DFT results

Crystal & Case & Functional & Remark & Result \\
\hline
bare ruthenium(0001) & reaction Hf(NMe2)4 → Hf(NMe2)3* + NMe2* (Hf(NMe2)4 = tetrakis(dimethylamido)hafnium) at a full inhibitor layer of benzenethiol (bound by PhSH → C6H5* + S* + ½ H2; 1.9 per nm²), cell footprint 1.57 nm², gas pressure set to 10 Pa & transition-state theory on rev-vdW-DF2//r²SCAN+rVV10 & not checked against measurements; an unconfirmed saddle; the inhibitors move aside, over an unknown barrier; with estimated vibrations & log10 k$_{fwd}$ (k$_{fwd}$ in s⁻¹, adsorbed reactant) at 250 °C -13.0 \\
bare tungsten(110) & tetrakis(dimethylamido)zirconium adsorbed on a full inhibitor layer of butanethiol (bound by BuSH → C4H9* + S* + ½ H2; 2.7 per nm²), less one molecule per cell,, 1.48 nm² surface unit cell & transition-state theory on rev-vdW-DF2//r²SCAN+rVV10 & not checked against measurements; its electronic state is in doubt; with estimated vibrations & Arrhenius desorption activation energy of the intact molecule at 250 °C 0.83 eV; log10(k$_{des}$/s⁻¹) for molecular desorption at 150 °C 9.0; log10(k$_{des}$/s⁻¹) for molecular desorption at 250 °C 11.0; log10(k$_{des}$/s⁻¹) for molecular desorption at 350 °C 12.2 \\
Ruddlesden–Popper (RP) compound Sr$_2$HfO$_4$ & (001)-oriented film under +2% biaxial strain, space group P42/ncm & DD-PBE0 on r²SCAN+rVV10 geometries & not checked against measurements & calculated bandgap 5.9 eV \\
the Σ11 (77-1)/(-5-57)[1-10] asymmetric tilt grain boundary in diamond-cubic Si & - & GGA-PBEsol & not checked against measurements; a lower structure may exist; may depend on the cell's size & specific grain boundary energy 0.498 J/m² \\
Mo(CH$_2$CHCH$_2$)$_4$(g) + 24 N$_2$O(g) → Mo(s) + 12 CO$_2$(g) + 10 H$_2$(g) + 24 N$_2$(g) & - & optB88-vdW//rev-vdW-DF2 & this method missed its lab check, putting depositions too far uphill & ZPE-uncorrected reaction energy (electronic energies only) -56.71 eV; free energy change of the reaction at 200 °C, 1 bar of each gas -73.57 eV; free energy change of the reaction at 300 °C, 1 bar of each gas -76.50 eV; free energy change of the reaction at 400 °C, 1 bar of each gas -79.48 eV \\
the reaction SiFI2* → SiFI* + I* on Si-terminated hexagonal MoSi2(10-11) & - & harmonic transition-state theory on r²SCAN+rVV10//rev-vdW-DF2 & the same calculation in rev-vdW-DF2 missed its lab check on barriers; the surface itself rearranges & log₁₀(k_−1/s⁻¹), reverse step, per site with θ = 1 for each reacting adsorbate, T = 300 °C 3.8 \\
amorphous InGaZnO$_4$ cooled from the melt at 3 K/ps & O atom (bonded to 2 In and 2 Ga at 1.81 to 2.29 Å), sample 8, generated by quenching, no defect introduced & LAK on r²SCAN geometries & such values missed their lab check; a learned potential made the glass & oxygen-17 quadrupolar coupling C_Q -1.98 MHz \\
amorphous SiO2 & one N2 molecule, at one cell's lowest site, centred 3.4 Å from the nearest atom of the undisturbed glass, closest contact N to O 3.27 Å & r²SCAN+rVV10 & not checked against measurements; a learned potential made the glass & insertion energy (from the gas phase, negative when bound) -0.31 eV; change in zero-point energy on dissolution 0.02 eV \\